DFT results

Compound, Space group, Method, Average Bader volume of U [Å^3], Average Bader volume of Pu [Å^3], Average Bader volume of N [Å^3]
U2PuN3, "Immm, #71", r2SCAN, 17.8, 18.0, 11.9